Computed values

Cs2FeO6Se2 (space group R-3m); LDA (remark: doubtful: it includes the strain energy of another functional's geometry); enthalpy of formation -1.44 eV per atom
Mg5Y3 (space group I4/mmm); PBEsol; average volume per atom 25.4 A^3/atom